- aqueous Si-N bond scission in Si(NH2)(OH)2-NH2 (a cluster representing silicon nitride) by H3PO4 in the presence of H3O⁺, with 3 extra water molecules treated explicitly, 1 mol L⁻¹ preassembled etchant, via an associative pathway: ωB97M-V/C-PCM//B3LYP-D4 (remark: this method missed its lab check; the change with temperature is unreliable; ωB97M-V's Si-N barriers are far below those from measured etch rates) log10 k (Eyring, per bond, k in s⁻¹, 80 °C, 1 M preassociated etchant) 8.8, log10 k (Eyring, per bond, k in s⁻¹, 160 °C, 1 M preassociated etchant) 9.8
- the aqueous cleavage of the Si-N bond of Si(NHSiH3)(OH)2-NHSiH3 (a cluster model of silicon nitride) by HF with H3PO4, 3 further explicit waters, etchant at 1 mol/L, its parts already together, associative path: r2SCAN-D4/SMD//B3LYP-D4 (remark: this method missed its lab check; the change with temperature is unreliable; ωB97M-V's Si-N barriers are far below those from measured etch rates) log10 k (Eyring, per bond, k in s⁻¹, 80 °C, 1 M preassociated etchant) 6.6, log10 k (Eyring, per bond, k in s⁻¹, 160 °C, 1 M preassociated etchant) 5.7
- the aqueous oxidation of the In-Sb bond of In(OH)2(H2O)-SbH2 (a cluster model of InSb) by H2O2, 3 further explicit waters, etchant at 1 mol/L, multistep oxidation: LC-ωPBE-D3(BJ)/SMD//B3LYP-D4 (remark: this method missed its lab check; the metal has fewer neighbors than in many solids, so may react far more easily than its film; the metal may hold too few waters; ωB97M-V's barriers on metals are below measured ones) log10 of the reaction rate per bond in 1/s from the Eyring equation at 25 °C with 1 M etchant -10.2
- aqueous-phase scission of the scandium–nitrogen bond in Sc(OH)F(H2O)-NHSc(OH)2(H2O) (a molecular model for ScN) by HCl, via initial addition of the incoming ligand to the metal, 1 M etchant as a preformed complex, 3 added explicit waters: ωB97M-V/C-PCM//B3LYP-D4 (remark: this method missed its lab check; the change with temperature is unreliable; the metal has fewer neighbors than in many solids, so may react far more easily than its film; the metal may hold too few waters; ωB97M-V's barriers on metals are below measured ones; forms with a further bridge, which can be much lower, were left out) log10 k (Eyring, per bond, k in s⁻¹, 80 °C, 1 M preassociated etchant) 4.6
- aqueous cleavage of the Si-Si bond of Si(OH)3-SiH2CH3 (a cluster model of carbon-doped silicon) by F⁻, associative pathway, 3 additional explicit waters, etchant concentration 1 mol/L: LC-ωPBE-D3(BJ)/SMD//B3LYP-D4 (remark: this method missed its lab check; the change with temperature is unreliable) log10 of the reaction rate per bond in 1/s from the Eyring equation at 80 °C with 1 M etchant -3.5
- aqueous cleavage of the Ge-H bond of GeH2(GeH3)-H (a cluster model of germanium) by HF with H3O⁺, with 3 extra waters treated explicitly, 1 mol L⁻¹ preassembled etchant, direct pathway involving no adduct: ωB97M-V/C-PCM//B3LYP-D4 (remark: this method missed its lab check; the change with temperature is unreliable; ωB97M-V's barriers for Ge and SiGe are far above those from measured etch rates) log10 k (Eyring, per bond, k in s⁻¹, 80 °C, 1 M preassociated etchant) -10.2
- aqueous cleavage of the Ge-Ge bond of GeH2-Ge on an edge of a ten-atom cage cut from germanium and capped with H, as on a (100) face (a cluster model of germanium) by F⁻, reactants plus 3 explicit H2O, etchant conc. 1 M, direct non-adduct route: PBE0-D3(BJ)/SMD//B3LYP-D4 (remark: this method missed its lab check; the change with temperature is unreliable; ωB97M-V's barriers for Ge and SiGe are far above those from measured etch rates) log10 of the reaction rate per bond in 1/s from the Eyring equation at 80 °C with 1 M etchant -12.4
- Si–Si oxidation by ClO⁻(aq) in silicon modeled as the Si(SiH3)(OH)2-SiH3 cluster, one-step oxidation, [etchant] = 1 M, 3 extra explicit H2O: DLPNO-CCSD(T)/CBS//B3LYP-D4 plus ωB97M-V/SMD solvation (remark: this method missed its lab check; the change with temperature is unreliable; only the oxidant's O transfer was searched, and its Cl transfer may be much faster) log10 of the reaction rate per bond in 1/s from the Eyring equation at 80 °C with 1 M etchant 4.6